DFT results

Task: estimate the r2SCAN meta-GGA result for AgCrTiS4 (I212121).
Answer: unit-cell edge length a 7.236 Å, length of lattice vector b 7.319 Å and cell parameter along the c axis 10.18 Å